DFT results

[r2SCAN] Ta2Si(100) surface [Pnma, No. 62], 6.7 Å thick film: surface energy = 3.37 J/m^2
[r2SCAN+D3(BJ)] PtSeTe [P3m1, No. 156], neutral Se monovacancy (site 4 of 5), 45-atom supercell, referenced to the pure elements: defect formation energy = 1.86 eV